1. cobalt germanide (Co3Ge) in Pm-3m: r2SCAN reflectivity at 450 nm 57 %, reflectivity at 550 nm 52 %, reflectivity at 633 nm 58 %, reflectivity at 650 nm 59 %
2. Zr3Mn2Pt intermetallic in P4/mmm: r2SCAN heat of formation -0.36 eV atom⁻¹
3. Sc4Ir2PtZn intermetallic in R-3m: r2SCAN density of states at the Fermi level with spin-orbit coupling 0.41 per eV per atom, atomisation energy per atom including spin-orbit effects 5.42 eV atom⁻¹
4. HoBi2O4Cl in P4/mmm: r2SCAN density-of-states mass of conduction electrons 0.29 m₀, CB effective density of states at 300 K 4e+18 cm^-3, ΔE to next CB 2.29 eV, m_h* 1.1 m₀, hole DOS mass m_dh 2.0 m₀, effective valence band density of states (300 K) 7.1e+19 cm^-3